Crystal & Symmetry & System & Method & Remark & ²⁹Si Fermi contact term [MHz] & Anisotropic ²⁹Si hyperfine constant b (A∥ = a + 2b) [MHz] \\
\hline
diamond cubic Si & Fd-3m & Mn–Au complex (Mn_i–Au_Si), charge 0, spin 2, about Cs symmetry, nucleus: Si with 4 Si at 2.33 to 2.36 Å, 4.83 Å from the atom with the most spin, mean of 2 alike & DD-PBE0 on HSE06 geometries & sensitive to the k-mesh; the isotropic part lacks core polarization & -8.27 & -0.84 \\
4H-SiC & P6_3mc & Si–As complex (SiC–AsSi), 4H polytype, charge 0, spin 1/2, on the hexagonal site of C and the quasi-cubic site of Si, about Cs symmetry, nucleus: Si with 4 C at 1.86 to 1.89 Å, 2.81 Å from the atom with the most spin, mean of 2 alike & PBEsol on HSE06 geometries & this charge is never the stable one; the isotropic part lacks core polarization & -15.6 & -0.64 \\